- SiH4 adsorbed on Mo(110) with an O precoverage of 8.0 nm⁻², slab area 1.12 × 10⁻¹⁴ cm² per cell: rev-vdW-DF2 (remark: the layer rearranges into a higher form than its reference, and a lower one may exist; an adsorbed state may be short-lived; it may split as it lands) shortest Si-Mo distance (adsorbate Si, surface Mo) 2.53 Å, shortest H-Mo distance (adsorbate H, surface Mo) 1.82 Å, longest Si-H bond length in the adsorbate 1.75 Å